DFT results

At the r²SCAN level, Cu3AsSe4 (space group P-43m) shows a states at the Fermi level per eV per atom of its element (Cu 3d) of 0.27, a states at the Fermi level per eV per atom of its element (As 4s) of 0.11, a states at the Fermi level per eV per atom of its element (As 4p) of 0.093 and a states at the Fermi level per eV per atom of its element (Se 4p) of 0.35.
At the r²SCAN level, DyIrSi (space group Pnma) shows a unscreened plasma energy of free electrons of 2.77 eV, a least unscreened plasma energy over polarisations of 2.33 eV, a lowest plasmon of 17.95 eV, a sunlight absorbed by an opaque piece of 53 %, a daylight through a 10 nm film of 32 % and a width of hyperbolic range of 0.00 eV.